First-principles data

Crystal & Symmetry & Functional & Remark & Mean atomic volume [Å³/atom] \\
\hline
SnHfBr6 & C2/m & rev-vdW-DF2 & doubtful: two programs disagree under rev-vdW-DF2 & 32.7 \\